crystal & symmetry & theory & theoretical bandgap [eV] \\
\hline
LiCu3Ti2O6 & C2/m & an optimally tuned hybrid with spin-orbit coupling & 2.62 \\
AgCu2AsS4 & Pmn21 & r2SCAN+rVV10 & 0.49 \\
Fe₂Ga₃Al₅ & Pmmn & r²SCAN & 0.00 \\
RbH₂SeI & Pmma & HSE & 4.56 \\